A surface Hf atom (bonded to 6 O, and to N of the adsorbate; 1.5 Å below the adsorbate-free surface's top heavy atom) beside intact adsorbed SiMe2(NMe2)2 on hydroxyl-covered monoclinic HfO2(-111) with OH densities of 2.3 nm⁻² (terminal) and 2.3 nm⁻² (bridging) (coverage 0.76 × 10¹⁴ cm⁻²) was studied in r2SCAN ΔSCF on r2SCAN+rVV10 geometries (remark: its lab check passed, but had no case like this; its calibration, in a metal, may not carry over; less sure for a transition metal in a compound), where its hafnium 4f7/2 ionisation energy referred to the adsorbate-free surface's vacuum level after calibration against a single measured line equals 21.57 eV.